Computed values

formula; space group; system; theory; remark; result; measured
B2 CdAg; -; -; LAK; doubtful; average electron speed at the Fermi level 14.69 10⁵ m/s; -
CoCu2; Fm-3m; -; optB86b-vdW; -; "average electron speed at the Fermi level 1.464 10⁵ m/s; spin polarisation of the electronic states near the Fermi level -79.13 %; largest single-site spin moment (m_max) 1.408 μ_B"; -
ZrHfN2; P-6m2; -; LDA (VWN); doubtful; average electron speed at the Fermi level 4.791 10⁵ m/s; -
In; Fm-3m; -; PBEsol; doubtful; average electron speed at the Fermi level 13.64 10⁵ m/s; -
IrAl; Pm-3m; same cell size and shape as CoAl; PBEsol; -; average electron speed at the Fermi level 4.856 10⁵ m/s; -
BaP2; P6/mmm; -; LAK; doubtful; average electron speed at the Fermi level 4.896 10⁵ m/s; -
TiO; P4_2/mmc; P = 10 GPa; PBE; -; average electron speed at the Fermi level 2.140 10⁵ m/s; -
B2 MnPd; Pm-3m; -; r2SCAN; "not the ground state; doubtful"; average electron speed at the Fermi level 5.435 10⁵ m/s; -
Cd2AgAl; F-43m; -; AM05; doubtful; average electron speed at the Fermi level 12.34 10⁵ m/s; -
SnTe; R-3m; same cell size and shape as PtTe; PBE+D3(BJ); -; average electron speed at the Fermi level 7.627 10⁵ m/s; -
BaGe; Cmcm; -; AM05; doubtful; average electron speed at the Fermi level 3.526 10⁵ m/s; -
ZrN; P6_3/mmc; -; AM05; doubtful; average electron speed at the Fermi level 4.619 10⁵ m/s; -
NiCu; Pm-3m; -; PBE; -; "average electron speed at the Fermi level 2.044 10⁵ m/s; largest single-site spin moment (m_max) 0.089 μ_B; ΔE relative to the CuPt-type structure 64.94 meV atom⁻¹"; -
MnFeNi2; I-4m2; +3.6% biaxial strain parallel to (001), zero out-of-plane strain; r2SCAN; not the ground state; "average electron speed at the Fermi level 4.686 10⁵ m/s; largest single-site spin moment (m_max) 3.653 μ_B"; -
TaGe2; I4/mmm; P = 9 GPa; PBE; doubtful; average electron speed at the Fermi level 6.972 10⁵ m/s; -
CoNiGeSi; P4mm; -; LAK; -; average electron speed at the Fermi level 3.674 10⁵ m/s; -
CsCl-type GdCu; -; -; LDA; -; "average electron speed at the Fermi level 4.006 10⁵ m/s; largest single-site spin moment (m_max) 6.920 μ_B"; -
InAl2; I4/mmm; P = 4 GPa; PBE; doubtful; average electron speed at the Fermi level 11.71 10⁵ m/s; -
CuAlO2; R3m; -; PBE; -; average electron speed at the Fermi level 1.238 10⁵ m/s; -
Co2OS; P-6m2; P = 10 GPa; rSCAN; -; average electron speed at the Fermi level 2.262 10⁵ m/s; -
Heusler Co2MnSi; Fm-3m; -; PBEsol; -; "average electron speed at the Fermi level 5.275 10⁵ m/s; spin polarisation of the electronic states near the Fermi level 98.12 %; C44 158.8 GPa; largest single-site spin moment (m_max) 2.836 μ_B"; ordered moment 3.6 μB (L21, for Mn)
L12 Pt3In; Pm-3m; -; r2SCAN; -; "average electron speed at the Fermi level 4.101 10⁵ m/s; Hill shear modulus 71.37 GPa; Hill Young's modulus EH 193.3 GPa; C11 288.7 GPa; C12 187.2 GPa; C44 89.66 GPa"; -
hcp Ni; P63/mmc; +1.6% uniaxial strain along [1-100]; r2SCAN; doubtful; average electron speed at the Fermi level 2.485 10⁵ m/s; -
AgNiAl2; P-6m2; -; AM05; -; average electron speed at the Fermi level 7.091 10⁵ m/s; -